Relaxed structures from a DFT study of the reaction Al-O + H2 → Al-H + H-O of one molecule with one Al-O bond in amorphous HfAl2O5

They can include metastable forms, forms that only their symmetry keeps from distorting, and reference structures, such as a clean host or a free molecule. Many lattices were held, and may come from another functional. Learned potentials proposed many of the starting structures, and made any amorphous part.

A cell of the film with the gas or its products, at a minimum along the reaction's path (28 Al, 2 H, 14 Hf and 70 O atoms), relaxed in r2SCAN+rVV10:
114
Lattice="10.7325 -0.2375 -0.228 -0.2311 10.6139 0.0199 -0.227 0.023 10.953" pbc="T T T"
O 9.372 3.931 -0.186
O 9.561 0.078 -0.01
Hf 3.872 6.586 0.053
Al 8.971 7.215 0.066
O 4.5 4.754 0.327
Hf 8.855 2.064 0.392
Al 5.523 3.37 0.442
O 10.497 8.424 0.396
O 5.529 9.738 0.568
Hf 0.39 5.374 0.732
O 2.02 6.425 0.798
Al 4.556 0.318 1.03
O 7.165 3.348 1.09
O 0.313 2.553 1.186
O 7.925 8.2 1.232
O 2.72 10.077 1.193
O 4.739 2.053 1.336
H 3.057 4.033 1.437
O 9.43 6.021 1.425
Al 6.154 8.316 1.389
Al 8.014 4.884 1.552
O 4.886 7.135 1.746
Hf 9.508 9.683 1.715
H 2.545 3.73 1.901
O 8.65 0.918 2.115
O 0.75 0.131 2.423
Al 1.09 1.846 2.589
O 7 5.962 2.609
O 8.772 3.656 2.811
O 0.695 4.88 2.765
O 4.726 0.113 2.913
O 2.727 1.65 3.208
Al 7.981 2.086 3.226
Al 4.601 2.162 3.214
Al 5.162 5.964 3.177
Hf 2.402 10.11 3.197
O 4.894 4.124 3.303
Al 7.89 7.411 3.292
O 6.43 8.571 3.269
O 9.241 8.618 3.428
Al 10.302 3.806 3.612
O 6.362 1.867 3.736
Al 2.033 5.383 3.79
O 3.429 6.381 3.768
O 1.393 8.493 3.804
O 0.103 2.378 3.921
Al 5.294 9.63 4.099
O 3.709 9.056 4.556
O 8.676 6.647 4.74
O 8.541 1.464 4.815
O 1.902 4.051 4.934
Al 10.232 1.106 4.964
Al 5.391 4.093 5.029
O 5.762 5.901 5.039
O 1.157 6.443 4.997
Al 2.672 7.669 4.968
O 4.514 2.383 5.123
Hf -0.24 8.193 5.138
O 0.238 10.503 5.139
O 9.948 4.213 5.278
O 7.024 3.697 5.726
O 5.918 10.208 5.691
Hf 6.714 1.605 5.855
Hf 8.366 5.242 6.169
Al 0.648 5.25 6.218
Hf 2.881 3.01 6.311
O 3.471 6.996 6.476
O 1.507 8.638 6.457
O 9.629 8.826 6.55
O 4.383 4.382 6.557
Al 5.06 6.24 6.69
O 10.339 6.26 6.748
O -0.109 1.749 6.87
O 2.469 1.223 7.09
O 6.156 7.617 7.243
Al 5.688 9.273 7.188
Hf 0.599 10.426 7.194
O 8.107 1.109 7.441
O 1.491 4.327 7.402
O 5.589 2.062 7.527
Al 9.426 2.268 7.702
O 8.911 3.925 7.864
O 8.138 6.217 7.98
O 4.17 9.185 7.998
Hf 2.608 7.967 8.111
Al 5.081 3.741 8.228
O 5.697 5.412 8.229
Hf 9.771 7.618 8.211
O 3.33 3.098 8.584
O 10.232 9.793 8.726
O 1.99 10.056 8.654
O 6.248 10.119 8.681
Al 2.951 1.137 8.868
Al 2.253 4.514 8.953
Al 6.63 6.832 8.977
Al 5.934 1.353 9.137
O 2.982 6.088 9.051
O 0.875 7.919 9.184
Hf 8.304 10.417 9.168
O 9.862 1.843 9.343
Al 8.64 4.969 9.353
O 8.16 8.29 9.441
O 5.671 3.05 9.733
O 4.406 0.6 9.826
Al 4.741 9.331 9.775
O 9.903 6.181 9.88
O 7.353 1.237 10.132
O 5.424 7.647 10.066
O 1.745 1.197 10.206
O 1.132 4.11 10.225
O 3.077 8.544 10.235
O 7.443 5.909 10.423
Al 0.602 2.448 10.464
Hf 1.186 9.535 10.506

A cell of the film after the reaction (28 Al, 2 H, 14 Hf and 70 O atoms), relaxed in r2SCAN+rVV10:
114
Lattice="10.7325 -0.2375 -0.228 -0.2311 10.6139 0.0199 -0.227 0.023 10.953" pbc="T T T"
O 9.529 0.071 -0.03
Al 8.965 7.182 0.043
Hf 3.721 6.528 0.129
Hf 8.833 2.064 0.352
O 4.476 4.762 0.384
O 10.46 8.414 0.395
Al 5.48 3.361 0.485
O 5.558 9.783 0.455
Hf 0.31 5.277 0.751
O 1.903 6.424 0.839
Al 6.162 8.169 0.775
Al 4.559 0.241 1.067
O 7.159 3.357 1.089
O 0.333 2.634 1.173
O 2.711 10.033 1.195
O 4.747 1.975 1.339
O 7.863 8.184 1.252
O 9.327 5.965 1.391
O 4.904 7.292 1.637
Al 7.937 4.856 1.716
Hf 9.508 9.693 1.703
O 8.661 0.934 2.088
O 0.733 0.189 2.363
H 2.853 4.366 2.446
Al 1.127 1.901 2.567
O 6.933 5.987 2.64
O 0.562 4.951 2.78
O 4.731 0.023 2.922
O 8.707 3.659 2.906
H 3.959 4.233 2.867
O 2.741 1.615 3.212
Al 4.621 1.996 3.239
Al 7.986 2.043 3.239
O 4.895 3.92 3.241
Hf 2.334 10.092 3.206
Al 5.283 6.592 3.331
Al 7.848 7.44 3.279
O 9.151 8.68 3.439
Al 10.281 3.817 3.631
Al 2.135 5.33 3.593
O 6.376 1.771 3.737
O 6.224 8.214 3.69
O 1.312 8.486 3.739
O 3.489 6.498 3.771
O 0.117 2.399 3.897
Al 5.217 9.568 4.181
O 3.593 9.109 4.637
O 8.717 6.594 4.655
O 8.568 1.431 4.81
Al 10.267 1.108 4.936
O 1.918 4.101 4.929
O 1.183 6.438 4.909
Al 5.383 4.085 4.985
O 5.734 5.87 5.039
Al 2.615 7.65 4.98
O 4.531 2.338 5.141
Hf -0.264 8.144 5.1
O 0.3 10.52 5.092
O 9.982 4.174 5.307
O 7.034 3.69 5.64
O 5.887 10.226 5.704
Hf 6.736 1.6 5.859
Al 0.724 5.245 6.137
Hf 8.402 5.211 6.121
Hf 2.873 3.008 6.284
O 1.484 8.597 6.435
O 4.387 4.361 6.536
O 3.44 6.954 6.484
O 9.63 8.819 6.506
Al 5.035 6.21 6.681
O 10.374 6.265 6.684
O -0.088 1.739 6.847
O 2.464 1.21 7.064
O 6.137 7.606 7.213
Al 5.685 9.266 7.172
Hf 0.606 10.404 7.153
O 8.141 1.086 7.409
O 1.495 4.338 7.388
O 5.656 2.116 7.531
Al 9.447 2.263 7.675
O 8.882 3.908 7.833
O 8.153 6.22 7.905
O 4.152 9.152 7.948
Hf 2.591 7.934 8.104
Al 5.073 3.742 8.233
O 5.683 5.413 8.217
Hf 9.778 7.604 8.172
O 3.316 3.086 8.554
O 1.977 10.035 8.633
O 6.235 10.13 8.644
O 10.23 9.771 8.695
Al 2.917 1.14 8.836
Al 2.248 4.503 8.936
Al 6.649 6.836 8.894
Al 5.908 1.377 9.133
O 2.982 6.076 9.086
Hf 8.305 10.418 9.126
O 0.867 7.897 9.187
O 9.881 1.817 9.313
Al 8.619 4.971 9.313
O 8.16 8.294 9.403
O 4.377 0.602 9.729
Al 4.68 9.392 9.688
O 5.605 3.051 9.765
O 9.887 6.166 9.865
O 5.489 7.711 10.03
O 7.357 1.267 10.071
O 1.731 1.171 10.199
O 1.148 4.099 10.216
O 3.085 8.52 10.213
O 7.418 5.951 10.328
Al 0.606 2.444 10.446
Hf 1.174 9.521 10.489
O 9.142 3.916 10.675

A cell of the film with the gas or its products, at a minimum along the reaction's path (28 Al, 2 H, 14 Hf and 70 O atoms), relaxed in r2SCAN+rVV10:
114
Lattice="10.4811 0.2632 -0.0373 0.2635 10.5905 -0.1359 -0.0382 -0.1349 10.8374" pbc="T T T"
Hf 4.735 6.852 0.011
O 6.599 5.886 0.081
Hf 4.423 10.178 0.055
O 3.803 1.763 0.303
O 7.965 1.78 0.398
O 8.722 7.104 0.424
O 5.829 8.591 0.379
O 8.746 10.013 0.674
O 5.53 3.429 0.777
O 2.639 3.861 0.849
O 3.307 8.439 0.765
Al 9.651 8.505 0.916
Al 1.811 5.44 1.128
O 5.829 0.256 1.372
Hf 1.94 1.978 1.361
O 0.265 4.849 1.355
O 10.155 2.247 1.479
Al 7.656 6.248 1.519
O 7.966 4.456 1.642
Al 9.682 3.933 1.801
O 4.443 6.314 1.978
O 3.2 0.47 2.065
Al 6.303 9.143 2.053
Hf 5.106 1.901 2.216
Hf 8.477 0.831 2.28
H 9.534 6.129 2.42
Al 3.336 7.814 2.434
O 7.151 7.595 2.54
O 2.047 6.479 2.597
O 9.815 8.414 2.755
O 7.025 2.249 3.017
H 9.098 6.137 3.043
O 4.755 8.88 2.98
O 7.573 10.023 3.109
O 10.219 0.304 3.221
O 4.006 3.446 3.296
Al 4.691 5.139 3.266
O 1.631 2.045 3.399
O 2.3 8.966 3.36
O 9.388 3.656 3.506
Al 3.715 10.255 3.495
Al 7.618 3.831 3.623
O 6.373 5.114 3.761
Al 8.236 8.298 3.771
Al 0.588 8.888 3.823
O 4.946 0.764 4
Al 1.826 6.004 4.287
Al 2.551 3.186 4.381
O 1.22 4.379 4.435
Al 0.817 0.801 4.518
O 3.609 5.651 4.624
O 8.542 6.769 4.733
O 2.585 0.422 5.033
Al 10.054 3.875 5.136
O 0.825 7.197 5.145
O 7.82 9.189 5.27
Hf 6.395 0.315 5.386
O 8.044 4.161 5.423
O 0.472 9.806 5.368
O 0.09 1.952 5.621
Al 7.056 5.803 5.566
O 7.942 1.511 5.746
O 5.961 7.207 5.92
O 3.095 3.33 6.109
Al 9.725 6.68 6.083
Al 4.105 4.813 6.157
O 5.801 4.568 6.347
Al 3.577 10.358 6.34
O 5.264 9.733 6.401
O 10.304 5.051 6.488
O 2.906 8.749 6.536
O 5.575 1.709 6.746
Al 1.111 8.608 6.733
Hf 9.556 1.023 7.112
Hf 7.064 3.122 7.073
O 8.101 6.437 7.103
O 9.869 8.194 7.055
Hf 7.614 8.469 7.113
O 3.56 6.006 7.259
Hf 4.593 7.763 7.256
O 7.894 10.454 7.53
O 9.009 2.904 7.605
O 3.124 0.866 7.818
Al 2.552 2.823 7.78
O 0.844 10.077 7.774
O 0.943 2.092 8.134
Al 4.969 1.378 8.409
Hf 10.292 4.271 8.433
O 1.471 7.464 8.395
O 1.824 4.374 8.508
O 6.243 7.635 8.505
O 3.999 2.818 8.838
O 7.313 4.558 8.75
Al 1.601 0.502 8.929
Al 2.739 5.88 8.874
Al 10.25 7.895 8.913
O 9.797 6.149 9.041
O 6.616 2.1 9.053
O 8.511 8.531 9.125
O 9.239 0.839 9.236
O 3.802 7.573 9.214
Hf 7.758 6.486 9.328
O 5.608 10.531 9.295
O 2.727 9.851 9.732
Hf 7.753 10.618 9.652
O 4.208 5.059 9.83
Al 2.159 8.145 10.09
O 9.353 3.563 10.197
O 1.04 1.246 10.491
Al 4 3.41 10.534
Hf 7.187 3.509 10.5
Al 9.754 1.868 10.556
O 2.197 6.297 10.601
O 0.399 8.275 10.578

A cell of the film with the gas or its products, at a minimum along the reaction's path (28 Al, 2 H, 14 Hf and 70 O atoms), relaxed in r2SCAN+rVV10:
114
Lattice="10.4811 0.2632 -0.0373 0.2635 10.5905 -0.1359 -0.0382 -0.1349 10.8374" pbc="T T T"
Hf 4.726 6.891 -0.01
O 6.589 5.901 0.069
Hf 4.377 10.232 0.076
O 3.819 1.804 0.27
O 7.93 1.767 0.375
O 5.805 8.614 0.379
O 8.787 7.034 0.469
O 8.688 9.985 0.688
O 5.611 3.43 0.756
O 3.273 8.447 0.756
O 2.943 3.97 0.851
Al 9.63 8.502 0.926
Al 1.922 5.387 1.135
Hf 1.921 2.223 1.349
O 5.819 0.272 1.382
O 0.714 4.191 1.447
O 10.056 2.133 1.507
Al 7.604 6.261 1.496
O 8.048 4.532 1.686
Al 9.691 3.85 1.864
O 4.401 6.333 1.966
O 3.189 0.567 2.059
Al 6.274 9.159 2.055
Hf 5.072 1.922 2.195
Hf 8.436 0.826 2.283
Al 3.292 7.83 2.425
H 10.076 6.05 2.525
O 7.127 7.592 2.528
O 1.982 6.465 2.581
O 9.783 8.411 2.761
O 7.01 2.265 3.003
O 4.711 8.906 2.96
H 9.652 6.004 3.139
O 7.527 10.008 3.141
O 10.15 0.29 3.272
O 3.974 3.449 3.311
Al 4.658 5.145 3.254
O 2.255 8.984 3.34
O 1.595 2.05 3.401
O 9.369 3.595 3.55
Al 3.681 10.299 3.466
Al 7.602 3.834 3.638
O 6.339 5.103 3.751
Al 8.214 8.272 3.77
Al 0.545 8.91 3.83
O 4.934 0.777 3.992
Al 1.796 6 4.294
Al 2.522 3.17 4.398
Al 0.791 0.81 4.512
O 1.2 4.375 4.476
O 3.584 5.669 4.612
O 8.538 6.715 4.68
O 2.568 0.432 5.033
Al 10.042 3.864 5.164
O 0.798 7.193 5.153
O 7.817 9.149 5.283
Hf 6.387 0.296 5.355
O 8.02 4.161 5.433
O 0.459 9.806 5.392
O 0.083 1.945 5.644
Al 7.033 5.802 5.562
O 7.931 1.494 5.737
O 5.931 7.201 5.911
O 3.089 3.334 6.11
Al 4.09 4.822 6.147
Al 9.699 6.691 6.071
Al 3.568 10.367 6.338
O 5.783 4.566 6.352
O 5.261 9.728 6.408
O 10.267 5.056 6.505
O 2.892 8.758 6.534
O 5.571 1.689 6.727
Al 1.097 8.615 6.746
Hf 9.553 1.004 7.117
Hf 7.052 3.103 7.053
O 8.078 6.461 7.081
O 9.846 8.203 7.064
Hf 7.575 8.486 7.137
O 3.52 6.018 7.238
Hf 4.566 7.761 7.248
O 7.901 10.456 7.55
O 8.996 2.881 7.619
O 3.123 0.872 7.827
Al 2.556 2.833 7.778
O 0.85 10.091 7.787
O 0.942 2.105 8.122
Al 4.965 1.368 8.392
Hf 10.285 4.259 8.428
O 1.446 7.474 8.394
O 1.817 4.375 8.516
O 6.209 7.607 8.515
O 7.342 4.553 8.732
O 4.038 2.847 8.787
Al 1.589 0.538 8.948
Al 2.723 5.89 8.868
Al 10.226 7.893 8.913
O 6.616 2.107 9.034
O 9.785 6.143 9.04
O 8.48 8.509 9.146
O 3.757 7.595 9.209
O 9.256 0.818 9.263
Hf 7.747 6.471 9.315
O 5.596 10.542 9.308
Hf 7.737 10.619 9.668
O 4.245 5.112 9.764
O 2.683 9.881 9.759
Al 2.127 8.162 10.089
O 9.375 3.569 10.238
O 1.071 1.372 10.502
Al 4.121 3.443 10.468
Hf 7.233 3.489 10.474
Al 9.76 1.854 10.576
O 2.14 6.281 10.595
O 0.368 8.285 10.576

A cell of the film after the reaction (28 Al, 2 H, 14 Hf and 70 O atoms), relaxed in r2SCAN+rVV10:
114
Lattice="10.4811 0.2632 -0.0373 0.2635 10.5905 -0.1359 -0.0382 -0.1349 10.8374" pbc="T T T"
Hf 4.804 6.861 0.037
Hf 4.419 10.18 0.062
O 6.66 5.911 0.176
O 3.743 1.76 0.294
O 5.843 8.621 0.398
O 8.042 1.795 0.455
O 8.845 6.998 0.503
H 10.028 6.021 0.701
O 8.703 10.019 0.72
O 5.487 3.407 0.798
O 3.319 8.434 0.766
O 2.542 3.846 0.889
Al 9.623 8.531 0.921
O 0.179 5.042 1.091
Al 1.864 5.475 1.127
O 5.833 0.286 1.379
Hf 1.891 1.93 1.382
O 10.304 2.615 1.426
O 7.934 4.309 1.614
Al 7.756 6.176 1.708
Al 9.689 4.187 2.032
O 4.395 6.303 1.979
O 3.216 0.449 2.081
Al 6.317 9.167 2.072
Hf 5.045 1.893 2.24
Hf 8.417 0.895 2.326
Al 3.331 7.812 2.432
O 7.18 7.644 2.545
O 2.004 6.477 2.611
H 9.079 5.817 2.781
O 9.817 8.42 2.757
O 4.756 8.867 2.997
O 10.254 0.4 3.139
O 6.931 2.243 3.071
O 7.581 10.075 3.133
O 3.993 3.468 3.312
Al 4.685 5.147 3.278
O 2.285 8.968 3.322
O 1.67 2.013 3.442
Al 3.713 10.24 3.519
O 9.323 3.406 3.564
Al 7.576 3.817 3.619
O 6.386 5.158 3.713
Al 0.566 9.044 3.668
Al 8.258 8.292 3.805
O 4.917 0.752 4.027
O 1.14 4.373 4.311
Al 1.793 6.002 4.314
Al 2.521 3.225 4.376
Al 0.832 0.816 4.562
O 3.579 5.646 4.631
O 8.548 6.831 4.828
O 2.571 0.372 5.063
Al 9.96 3.806 5.187
O 0.883 7.091 5.338
O 7.786 9.218 5.282
O 0.452 9.763 5.287
Hf 6.366 0.326 5.413
O 8.029 4.185 5.415
Al 7.08 5.82 5.584
O 0.107 1.926 5.69
O 7.921 1.516 5.776
O 5.996 7.221 5.962
O 3.043 3.356 6.111
Al 9.774 6.656 6.121
Al 4.088 4.817 6.164
O 5.789 4.565 6.295
O 5.251 9.749 6.436
Al 3.559 10.349 6.381
O 10.323 5.006 6.478
O 2.914 8.731 6.56
Al 1.108 8.57 6.684
O 5.565 1.726 6.781
Hf 7.034 3.151 7.111
O 9.849 8.196 7.085
Hf 7.656 8.424 7.109
Hf 9.495 1.018 7.159
O 8.12 6.376 7.165
O 3.603 6.007 7.29
Hf 4.613 7.777 7.293
O 8.995 2.936 7.572
O 7.913 10.416 7.568
O 0.841 10.093 7.71
O 3.107 0.889 7.836
Al 2.562 2.815 7.806
O 0.952 2.111 8.241
Al 4.972 1.375 8.442
Hf 10.323 4.266 8.42
O 1.476 7.481 8.411
O 1.857 4.387 8.515
O 6.273 7.619 8.539
O 7.179 4.56 8.778
Al 1.569 0.475 8.948
O 4.023 2.837 8.851
Al 2.766 5.886 8.897
Al 10.259 7.901 8.931
O 6.635 2.063 9.093
O 9.821 6.147 9.061
O 3.829 7.548 9.241
O 8.521 8.505 9.19
O 9.229 0.891 9.261
O 5.607 10.522 9.312
Hf 7.771 6.454 9.357
O 2.756 9.825 9.697
Hf 7.765 10.621 9.679
O 4.191 5.057 9.915
O 9.29 3.601 10.08
Al 2.166 8.141 10.094
Hf 7.165 3.511 10.54
O 0.977 1.085 10.558
Al 9.761 1.968 10.59
Al 3.962 3.398 10.563
O 2.165 6.313 10.593
O 0.398 8.291 10.603

A cell of the film with the gas or its products, at a minimum along the reaction's path (28 Al, 2 H, 14 Hf and 70 O atoms), relaxed in r2SCAN+rVV10:
114
Lattice="10.7325 -0.2375 -0.228 -0.2311 10.6139 0.0199 -0.227 0.023 10.953" pbc="T T T"
O 9.34 3.94 -0.134
O 9.449 0.049 0.018
Hf 3.777 6.562 0.087
Al 9.035 7.213 0.085
Hf 8.834 2.054 0.41
O 10.477 8.448 0.402
Al 5.49 3.394 0.528
O 4.455 4.779 0.476
O 5.587 9.8 0.469
Hf 0.414 5.318 0.783
O 1.949 6.501 0.781
Al 6.206 8.186 0.767
Al 4.621 0.282 1.106
O 0.272 2.494 1.168
O 7.159 3.349 1.208
O 7.898 8.198 1.217
O 2.787 10.037 1.217
O 4.718 2.03 1.371
O 9.511 6.027 1.462
Al 8.07 4.899 1.575
O 4.947 7.312 1.624
Hf 9.456 9.682 1.737
O 8.556 0.984 2.148
O 0.717 0.11 2.381
Al 1.044 1.82 2.584
O 7 5.955 2.61
O 1.075 4.636 2.672
O 8.959 3.746 2.792
O 4.847 0.15 2.987
O 2.674 1.584 3.203
Al 7.941 2.291 3.188
Hf 2.353 10.069 3.184
Al 4.479 2.1 3.258
Al 5.279 6.584 3.285
O 4.187 3.96 3.436
Al 7.836 7.374 3.396
O 9.111 8.632 3.45
Al 10.537 3.842 3.624
Al 2.65 4.891 3.576
O 6.293 2.494 3.749
O 3.448 6.458 3.657
O 6.225 8.188 3.72
O 1.298 8.496 3.712
O 0.102 2.348 3.94
Al 5.212 9.554 4.182
O 3.598 9.012 4.515
O 8.417 1.482 4.752
O 8.69 6.612 4.792
Al 10.123 1.099 4.944
Al 5.407 4.005 4.863
O 5.676 5.807 4.936
Al 2.568 7.556 4.867
O 1.884 4.087 4.989
O 1.065 6.482 4.969
Hf -0.244 8.163 5.091
O 0.132 10.484 5.119
O 4.513 2.19 5.209
O 10.01 4.175 5.277
O 5.795 10.289 5.69
O 7.011 3.754 5.842
Hf 6.641 1.675 5.888
Al 0.733 5.248 6.174
Hf 8.469 5.173 6.21
Hf 2.892 2.99 6.336
O 3.418 6.917 6.419
O 1.519 8.652 6.413
O 4.418 4.321 6.516
O 10.548 1.469 6.622
Al 5.025 6.157 6.632
O 9.724 8.717 6.565
H 7.708 8.998 6.734
H 7.675 9.749 6.714
O 10.382 6.147 6.856
O 2.403 1.229 7.105
O 6.105 7.565 7.185
Al 5.728 9.264 7.166
Hf 0.566 10.399 7.167
O 8.064 1.123 7.427
O 1.493 4.296 7.412
O 5.601 2.106 7.588
Al 9.407 2.245 7.718
O 8.924 3.897 7.93
O 4.173 9.15 7.932
O 8.135 6.189 7.997
Hf 2.605 7.949 8.046
Hf 9.808 7.56 8.236
Al 5.072 3.751 8.254
O 5.64 5.425 8.251
O 3.32 3.09 8.589
O 1.979 10.033 8.634
O 10.212 9.785 8.722
O 6.213 10.126 8.691
Al 2.91 1.13 8.857
Al 6.643 6.813 8.918
Al 2.234 4.499 8.958
O 2.978 6.071 9.076
Al 5.899 1.396 9.18
O 0.908 7.905 9.2
Hf 8.279 10.405 9.168
O 9.859 1.805 9.352
Al 8.643 4.963 9.389
O 8.16 8.275 9.426
Al 4.688 9.409 9.686
O 4.372 0.618 9.765
O 5.619 3.093 9.808
O 9.918 6.158 9.906
O 5.496 7.705 10.039
O 7.357 1.299 10.088
O 1.731 1.151 10.222
O 3.115 8.54 10.204
O 1.147 4.076 10.264
Al 0.595 2.41 10.465
O 7.449 5.933 10.46
Hf 1.211 9.513 10.498

A cell of the film after the reaction (28 Al, 2 H, 14 Hf and 70 O atoms), relaxed in r2SCAN+rVV10:
114
Lattice="10.7325 -0.2375 -0.228 -0.2311 10.6139 0.0199 -0.227 0.023 10.953" pbc="T T T"
O 9.42 3.927 -0.115
O 9.328 0 0
Hf 3.774 6.595 0.107
Al 9.125 7.272 0.145
Hf 8.855 2.038 0.395
O 5.608 9.839 0.479
Al 5.498 3.428 0.565
O 4.503 4.844 0.554
O -0.204 8.734 0.661
Hf 0.438 5.327 0.805
O 1.946 6.54 0.789
Al 6.214 8.242 0.845
Al 4.617 0.307 1.093
O 0.298 2.452 1.173
O 7.184 3.32 1.21
O 2.791 10.057 1.203
O 7.908 8.172 1.313
O 4.717 2.05 1.375
Al 8.072 4.917 1.506
O 9.542 6.052 1.484
O 4.908 7.389 1.646
Hf 9.467 9.747 1.751
O 8.579 1.006 2.162
O 0.73 0.125 2.411
Al 1.059 1.83 2.614
O 6.985 5.956 2.555
O 1.088 4.628 2.67
O 8.972 3.787 2.775
O 4.864 0.159 2.997
O 2.685 1.578 3.225
Al 7.939 2.343 3.163
Hf 2.381 10.072 3.175
Al 4.48 2.091 3.265
Al 5.268 6.595 3.254
Al 7.853 7.391 3.288
O 4.162 3.937 3.421
O 9.148 8.632 3.429
Al 10.534 3.867 3.623
Al 2.659 4.889 3.571
O 3.422 6.468 3.638
O 6.293 2.543 3.746
O 6.243 8.199 3.695
O 1.308 8.521 3.715
O 0.121 2.379 3.961
Al 5.238 9.564 4.222
O 3.617 9.014 4.518
O 8.428 1.556 4.74
Al 5.425 3.972 4.815
O 8.567 6.67 4.827
Al 2.542 7.574 4.845
O 5.625 5.761 4.854
Al 10.119 1.13 4.956
O 1.889 4.133 5.005
O 1.01 6.513 4.957
Hf -0.258 8.202 5.088
O 0.12 10.508 5.126
O 4.522 2.208 5.219
O 10.004 4.214 5.272
O 5.886 10.32 5.704
Hf 6.681 1.699 5.92
O 7.014 3.796 5.855
H 6.823 7.525 5.901
Hf 8.482 5.189 6.223
Al 0.723 5.289 6.181
Hf 2.895 3.014 6.334
O 3.347 6.874 6.394
O 1.542 8.675 6.396
O 4.429 4.34 6.526
Al 4.952 6.135 6.525
O 6.104 7.622 6.554
O 9.733 8.747 6.554
O -0.171 1.726 6.86
O 10.336 6.173 6.872
O 2.398 1.259 7.098
Al 6 9.316 7.21
Hf 0.572 10.401 7.162
O 8.077 1.182 7.408
O 1.469 4.325 7.419
H 7.687 9.268 7.43
O 5.614 2.179 7.609
Al 9.435 2.265 7.736
O 8.964 3.924 7.946
O 8.067 6.215 8.048
Hf 2.64 7.957 8.028
O 4.413 8.883 7.952
Al 5.067 3.834 8.248
O 5.592 5.59 8.219
Hf 9.754 7.62 8.245
O 3.312 3.122 8.577
O 2.066 10.024 8.581
O 10.208 9.782 8.731
Al 2.912 1.156 8.842
O 6.128 10.262 8.792
Al 2.219 4.521 8.958
O 2.974 6.083 9.099
Hf 8.214 10.416 9.081
Al 5.865 1.471 9.212
Al 6.699 6.677 9.2
O 0.9 7.93 9.154
O 9.885 1.8 9.36
Al 8.724 4.942 9.413
O 8.163 8.199 9.595
Al 4.715 9.418 9.694
O 4.343 0.655 9.797
O 5.574 3.188 9.822
O 9.93 6.182 9.926
O 7.398 1.45 9.99
O 5.55 7.693 10.125
O 1.715 1.131 10.18
O 3.141 8.554 10.192
O 1.176 4.078 10.29
Al 0.614 2.412 10.473
Hf 1.224 9.521 10.465
O 7.465 5.772 10.569

A cell of the film with the gas or its products, at a minimum along the reaction's path (28 Al, 2 H, 14 Hf and 70 O atoms), relaxed in r2SCAN+rVV10:
114
Lattice="10.4811 0.2632 -0.0373 0.2635 10.5905 -0.1359 -0.0382 -0.1349 10.8374" pbc="T T T"
O 6.534 5.877 0.016
Hf 4.681 6.868 -0.013
Hf 4.397 10.19 0.079
O 3.767 1.818 0.35
O 7.942 1.794 0.397
O 8.591 7.176 0.377
O 5.793 8.597 0.396
O 2.505 3.921 0.738
O 8.748 10.023 0.676
O 5.501 3.466 0.775
O 3.28 8.446 0.771
Al 9.625 8.482 0.909
Al 1.694 5.526 1.072
O 10.524 5.49 1.242
O 5.818 0.268 1.375
Hf 1.916 2.004 1.403
Al 7.532 6.303 1.446
O 10.107 2.343 1.508
Al 9.671 4.107 1.723
O 7.927 4.566 1.676
O 4.458 6.325 1.969
O 3.195 0.46 2.06
Al 6.283 9.157 2.067
Hf 5.111 1.917 2.216
H 1.136 3.843 2.205
Hf 8.471 0.838 2.288
Al 3.335 7.807 2.442
O 7.109 7.59 2.545
O 2.066 6.433 2.605
O 9.796 8.348 2.737
H 1.017 3.401 2.805
O 7.049 2.291 2.995
O 4.74 8.891 2.999
O 7.561 10.026 3.112
O 10.196 0.277 3.22
O 3.942 3.431 3.26
Al 4.655 5.129 3.253
O 2.28 8.952 3.351
O 1.686 1.901 3.499
O 9.428 3.837 3.471
Al 3.692 10.263 3.507
Al 7.64 3.897 3.573
O 6.32 5.091 3.788
Al 8.237 8.231 3.756
Al 0.574 8.819 3.814
O 4.94 0.787 4.003
Al 1.829 5.947 4.296
Al 2.588 3.082 4.458
O 1.277 4.305 4.539
Al 0.8 0.719 4.567
O 3.612 5.633 4.632
O 8.552 6.682 4.648
O 2.598 0.365 5.092
Al 10.031 3.861 5.141
O 0.812 7.157 5.115
O 7.822 9.141 5.25
Hf 6.396 0.293 5.37
O 8.029 4.119 5.405
O 0.468 9.754 5.357
Al 7.042 5.788 5.534
O 0.05 1.918 5.619
O 7.933 1.487 5.728
O 5.941 7.189 5.889
Al 9.701 6.674 6.039
O 3.15 3.289 6.152
Al 4.113 4.803 6.163
O 5.804 4.567 6.374
O 5.288 9.709 6.429
Al 3.597 10.335 6.392
O 10.261 5.045 6.491
O 2.902 8.733 6.554
O 5.572 1.685 6.749
Al 1.105 8.601 6.743
Hf 7.056 3.106 7.05
O 9.86 8.184 7.031
Hf 9.523 1.007 7.131
O 8.08 6.458 7.056
Hf 7.584 8.484 7.109
O 3.533 5.997 7.244
Hf 4.584 7.738 7.233
O 7.901 10.469 7.522
O 8.996 2.888 7.618
Al 2.547 2.826 7.81
O 0.835 10.086 7.769
O 3.12 0.86 7.851
O 0.939 2.1 8.171
Al 4.959 1.383 8.421
Hf 10.266 4.278 8.429
O 1.447 7.472 8.381
O 1.796 4.389 8.491
O 6.22 7.632 8.491
O 7.329 4.551 8.731
Al 2.706 5.898 8.849
O 3.991 2.819 8.861
Al 10.221 7.894 8.893
Al 1.572 0.514 8.955
O 9.768 6.154 9.034
O 6.605 2.11 9.052
O 8.49 8.545 9.095
O 3.779 7.604 9.19
O 9.234 0.854 9.258
Hf 7.726 6.486 9.295
O 5.602 10.55 9.323
O 2.705 9.867 9.749
Hf 7.748 10.622 9.663
O 4.17 5.078 9.799
Al 2.133 8.167 10.08
O 9.343 3.598 10.243
O 1.011 1.232 10.547
Al 3.949 3.448 10.538
Hf 7.154 3.513 10.484
Al 9.73 1.889 10.592
O 2.196 6.342 10.572
O 0.367 8.26 10.563
